First-principles data

Cr3MgO12Y4 (space group P-1) was studied in r2SCAN+U, where its per-atom electron population of the occupied Y(4d) states equals 1.2, its centre of gravity of the occupied Y 4d states with respect to the top of the valence band equals -3.73 eV, its per-atom electron population of the occupied Cr(3d) states equals 4.0, its centre of gravity of the occupied Cr 3d states with respect to the top of the valence band equals -2.72 eV, its per-atom electron population of the occupied O(2p) states equals 5.0 and its centre of gravity of the occupied O 2p states with respect to the top of the valence band equals -3.21 eV.

AuNi2Se3 (space group P-3m1) was studied in r²SCAN, where its NN Ni–Se separation equals 2.31 Å and its NN Ni–Au separation equals 2.65 Å.

BaCuGdSe3 (space group Cmcm) was studied in r2SCAN+rVV10, where its avg. Bader charge (Ba) equals 1.45 e, its avg. Bader charge (Gd) equals 1.83 e, its avg. Bader charge (Cu) equals 0.30 e and its avg. Bader charge (Se) equals -1.19 e.

Within r²SCAN, Cr2FeMn (space group F-43m) is found to have a CIELAB lightness L* of 78, an a* of -1, a color parameter b* of -2 and a CIELAB chroma C* of 2.

Within r2SCAN+rVV10, Cd2Cs2MgSe4 (space group C2/m) is found to have a ΔHf of -1.17 eV per atom.

C6H8MnO4S2 (space group P21212) was studied in r2SCAN+rVV10, where its largest sphere-integrated spin magnetic moment equals 4.11 μ_B, its avg. spin splitting (VBM − 1 eV to VBM) equals 0.002 eV, its average spin splitting in the lowest 1 eV of unoccupied states equals 0.012 eV and its stabilization energy of the best altermagnetic state over the best competing magnetic state equals 0.0 meV per magnetic atom.

Within r²SCAN, AsPdSc (space group P6_3mc) is found to have a NN Pd–As separation of 2.56 Å and a NN Sc–Pd separation of 2.76 Å.

Within r2SCAN+rVV10, C10H9Cl2HgN3 (space group P-1) is found to have a theoretical Eg^dir (with SOC) of 2.91 eV.

Within r²SCAN, CGa6Hf10 (space group P-31m) is found to have an avg. Bader vol. (Hf) of 16.1 Å3, an avg. Bader vol. (Ga) of 22.9 Å3 and an avg. Bader vol. (C) of 14.4 Å3.

Within r²SCAN, the 119Sn Mössbauer spectrum of Y3Sn2Si2 (space group C2/m) is found to have a δIS (Sn, rel. to CaSnO3 or SnO2) of 1.88 mm/s, a tin quadrupole splitting Δ of 1.14 mm/s, an electric field gradient (EFG) Vzz at tin nuclei of -13.7 ×10²¹ V/m² and an EFG asymmetry (Sn) of 0.21.

Within r²SCAN, Cd2F9K3Pd (space group P-3m1) is found to have a volume per atom of 16.5 Å^3/atom.

Within r²SCAN, BaGeO6Po (space group P-6c2) is found to have an electron band mass of 0.64 m_0.

Within r²SCAN, Co2MoZn2 (space group Cmmm) (remark: elastically unstable) is found to have a mass density of 8.57 g/cm³.

Ca2Fe2P2N (space group C2/m) was studied in r²SCAN, where its per-atom electron population of the occupied Fe(3d) states equals 6.6, its centre of gravity of the occupied Fe 3d states with respect to the top of the valence band equals -3.16 eV, its per-atom electron population of the occupied P(3p) states equals 4.4, its centre of gravity of the occupied P 3p states with respect to the top of the valence band equals -3.28 eV, its per-atom electron population of the occupied N(2p) states equals 4.5 and its centre of gravity of the occupied N 2p states with respect to the top of the valence band equals -3.91 eV.

Au4InMn (space group P4/mmm) was studied in r²SCAN, where its PDOS(EF) of manganese 3d orbitals per eV per atom of Mn equals 0.20, its PDOS(EF) of gold 5d orbitals per eV per atom of Au equals 0.060, its PDOS(EF) of indium 5s orbitals per eV per atom of In equals 0.19 and its PDOS(EF) of indium 5p orbitals per eV per atom of In equals 0.24.

Within r2SCAN+U, Y2CoO5 (space group Pnma) is found to have a NN Co–O separation of 1.77 Å and a NN Y–O separation of 2.27 Å.

Ag2MgS4Si (space group I-42m) was studied in r²SCAN, where its avg. Bader vol. (Ag) equals 22.1 Å3, its avg. Bader vol. (Mg) equals 6.6 Å3, its avg. Bader vol. (Si) equals 5.9 Å3 and its avg. Bader vol. (S) equals 29.2 Å3.

Within r2SCAN+rVV10, C12H16AuNS (space group P-1) is found to have a volume per atom of 9.6 Å^3/atom.

3R-LiS2Ti was studied in r²SCAN, where its ε″ (interband, 0.5 eV) equals 24, its ε″ (interband, 0.75 eV) equals 8.3, its ε″ (interband, 1 eV) equals 6.5, its ε″ (interband, 1.25 eV) equals 1.8, its ε″ (interband, 1.5 eV) equals 0.49 and its ε″ (interband, 2 eV) equals 0.66.

Within r2SCAN+rVV10, La6SbSe2S3 (space group C2/m) is found to have a theoretical bandgap energy of 0.00 eV.

Within r²SCAN, NpMn2Ge2 (space group I4/mmm) is found to have a ΔHf of -0.51 eV per atom.

Within r²SCAN, NaHS3 (space group P21) is found to have an avg. Bader charge (Na) of 0.88 e, an avg. Bader charge (H) of 0.14 e and an avg. Bader charge (S) of -0.34 e.

Within r2SCAN+U+rVV10, CeCl8CuNa2 (space group P-1) is found to have an electric field gradient (EFG) Vzz at sodium nuclei of 0.49 ×10²¹ V/m², an EFG asymmetry (Na) of 0.79, a size of the Na NMR quadrupolar coupling CQ of 1.24 MHz, a max. NQR freq. (Na) of 0.681 MHz, an electric field gradient (EFG) Vzz at copper nuclei of -13.9 ×10²¹ V/m² and an EFG asymmetry (Cu) of 0.07.

Within r²SCAN, Ga2Ir2MgSr (space group P-3m1) is found to have an electronic DOS at the Fermi energy of 0.32 per eV per atom.

Within r²SCAN, Ti4Ir2In5 (space group P2/m) is found to have a G-modulus of 63.4 GPa, a Young's modulus E of 160 GPa, a Poisson ratio (ν) of 0.27, a mass density of 9.21 g/cm³, a bulk modulus under hydrostatic loading of 113 GPa and a Ranganathan–Ostoja-Starzewski anisotropy index of 0.35.

AgBi2SnSe4 (space group P2/m) was studied in r2SCAN+rVV10, where its electronic DOS at the Fermi energy equals 0.31 per eV per atom.

Within r2SCAN+rVV10, HgI3 (space group C2) is found to have a bulk/shear modulus ratio of 2.03, a speed of sound (longitudinal) of 1.75 km/s, a transverse sound velocity of 0.95 km/s, an average acoustic velocity of 1.06 km/s, a ΘD of 92 K and an amorphous limit of the lattice thermal conductivity of 0.17 W/(m K).

Within r2SCAN+rVV10, Ba2BiAlTe5 (space group Cmc21) is found to have a theoretical bandgap energy of 1.52 eV.

SrLaCu2Sb2 (space group P-3m1) was studied in r2SCAN+rVV10, where its electric field gradient (EFG) Vzz at antimony nuclei equals -5.84 ×10²¹ V/m², its EFG asymmetry (Sb) equals 0.00, its size of the Sb NMR quadrupolar coupling CQ equals 76.7 MHz and its max. NQR freq. (Sb) equals 23.0 MHz.

Within r²SCAN, VSbS2 (space group C2/c) is found to have a logarithmic volume derivative of the magnetic moment of 0.57 and a bulk modulus under hydrostatic loading of 67.5 GPa.

Within r²SCAN, Bi2Pd3Pt2 (space group C2/m) is found to have an avg. Bader vol. (Pd) of 17.4 Å3, an avg. Bader vol. (Pt) of 19.9 Å3 and an avg. Bader vol. (Bi) of 20.4 Å3.

Within r²SCAN, NdAuIn (space group P-62m) is found to have a ΔHf of -0.85 eV per atom.